First-principles data

PbHgSe2 (P3m1) was studied in HSE06 hybrid DFT, where its calculated smallest direct gap equals 1.149 eV.

Within DD-PBE0, tetragonal Sr₃In₂O₆ (I4/mmm) is found to have a calculated smallest direct gap of 3.588 eV.

Within optPBE-vdW, tetragonal krypton difluoride (I4/mmm) (at a pressure of 4 GPa) is found to have a calculated smallest direct gap of 3.099 eV.

Within rev-vdW-DF2, hexagonal W₂MoSe₆ (P6̄m2) (biaxial ε∥ = +0.75%, (0001) plane) is found to have a calculated smallest direct gap of 1.211 eV.

Within DFT (PBEsol), TiSiO4 (Cmmm) is found to have a calculated smallest direct gap of 1.080 eV.

orthorhombic distrontium germanide (Pnma) was studied in WC, where its calculated smallest direct gap equals 0.386 eV.

tetragonal Rb₂GeBr₂I₂ (I4/mmm) was studied in LDA (VWN), where its calculated smallest direct gap equals 1.178 eV.

tetragonal MgHF (P4/nmm) was studied in HSE06 hybrid DFT, where its calculated smallest direct gap equals 2.551 eV.

orthorhombic Mg₃HgSe₂Te₂ (Amm2) was studied in DFT-LDA, where its calculated smallest direct gap equals 0.768 eV.

Within HSE06 hybrid DFT, monoclinic YI₃O₉ (P2₁/c) (remark: doubtful: the cell isn't fully relaxed) is found to have a calculated smallest direct gap of 5.446 eV.

Within rVV10, triclinic C₃H₇NO₂ (P1̄) (at a pressure of 2 GPa) is found to have a calculated smallest direct gap of 5.664 eV.

rhombohedral Cd₂Hg₂SSe₃ (R3m) was studied in HSE06 hybrid DFT, where its calculated smallest direct gap equals 0.485 eV.

Within GW (G0W0 from HSE06), orthorhombic In₂TeSe (Fmmm) is found to have a calculated smallest direct gap of 0.614 eV.

Within HSE06+D3(BJ), monoclinic C₅H₆O₂ (P2₁/c) (remark: doubtful: the cell isn't fully relaxed) is found to have a calculated smallest direct gap of 4.137 eV.

Within GW (G0W0 from r2SCAN), orthorhombic C₄H₁₆Cl₆N₂Pt (Immm) is found to have a calculated smallest direct gap of 5.075 eV.

monoclinic Nb₂Te₉ (C2/c) was studied in rev-vdW-DF2 (remark: doubtful: the gap is so narrow that the bands may be crossed or inverted), where its calculated smallest direct gap equals 0.160 eV.

Within M05-2X, monoclinic Cs₄Pb₄I₃Cl₉ (Pm) (biaxial ε∥ = +1%, (100) plane) is found to have a calculated smallest direct gap of 5.966 eV.

rhombohedral Ir₄Sb₄SeS₃ (R3) was studied in DFT (PBEsol), where its calculated smallest direct gap equals 1.440 eV.

Within r2SCAN meta-GGA, Zr4Rh4Sb3As (P-43m) is found to have a calculated smallest direct gap of 1.344 eV.

Within HSE06 hybrid DFT, monoclinic InGaB₂As₄ (Cm) (at a pressure of 5 GPa) is found to have a calculated smallest direct gap of 0.954 eV and a median energy of the optical transitions of 5.046 eV.

monoclinic beryllium diphosphide (P2₁/c) (at a pressure of 5 GPa) was studied in DFT (PBEsol), where its calculated smallest direct gap equals 0.883 eV.

Within DD-r2SCANH, tetragonal LaLuAl₂O₆ (P4/mmm) is found to have a calculated smallest direct gap of 5.950 eV.

trigonal CsPdO₆Br (P312) (biaxial ε∥ = +1.5%, (112̄0) plane) was studied in DD-r2SCANH, where its calculated smallest direct gap equals 3.838 eV.

orthorhombic PbSnTe₂ (Amm2) was studied in HSE06 hybrid DFT, where its calculated smallest direct gap equals 1.083 eV.